Simulation summary

We ran PBE on the calcium neptunium oxide CaNpO₄ [R-3m] and found that its site magnetic moment (max.) is 0.97 μB, its μ_0M is 0.15 T, its magnitude of the spin polarization at the Fermi level is 100 % and its magnetic energy difference ΔE = E_other − E_FM (lowest-energy other order) is 1 meV per magnetic atom.